Simulation summary

r²SCAN run on FeMnNi₄ (space group C2/m, no. 12) finished: cell volume per atom = 11 A^3/atom
HSE06 run on Ge₂NiO₈Sr₃ (space group P3̄m1, no. 164) finished: calculated direct band gap = 5.25 eV
r²SCAN run on NPdV₂ (space group R3m, no. 160) finished: reflectance at 450 nm = 62 %, reflectance at 550 nm = 64 %, reflectance at 633 nm = 64 %, reflectance at 650 nm = 64 %
r²SCAN run on Ag₃AuLa₄ (space group Pm, no. 6) finished: bulk modulus B = 57 GPa
r²SCAN+rVV10 run on Ba4SnI4 (space group C2/m) finished: EFG V_zz (Sn) = 3.03 ×10²¹ V/m², asymmetry parameter of the electric field gradient at Sn = 0.37
r²SCAN run on GaSc₂Si₂ (space group P4/mbm, no. 127) (remark: metallic, and in good metals electrons carry most of the heat) finished: electronic contribution to the thermal conductivity at 300 K (Wiedemann–Franz law) = 28 W m-1 K-1, K/μ = 1.51, v_l = 6.69 km/s, speed of sound (transverse waves) = 3.96 km/s, mean acoustic wave velocity = 4.39 km/s, T_D = 505 K, κ_ph,min = 1.2 W m-1 K-1
r²SCAN run on AuNSr₂Zn (space group P2₁/m, no. 11) (remark: metallic, and in good metals electrons carry most of the heat) finished: K/μ = 2.59, v_l = 3.45 km/s, speed of sound (transverse waves) = 1.74 km/s, mean acoustic wave velocity = 1.95 km/s, T_D = 203 K, κ_ph,min = 0.47 W m-1 K-1
r²SCAN run on Cu₄RbS₃ (space group P4/mmm, no. 123) finished: N(E_F) = 0.46 per eV per atom